DFT results

| formula | system | method | remark | energy of the transition state relative to the gas-phase reactant [eV] |
|---|---|---|---|---|
| the reaction N2H4* → 2 NH2* on Ru(0001) precovered with 5.9 O per nm² | 1.02 nm² cell | r2SCAN+rVV10//rev-vdW-DF2 | the same calculation in rev-vdW-DF2 missed its lab check on clean surfaces' barriers; any barrier to entering the layer is left out | -1.48 |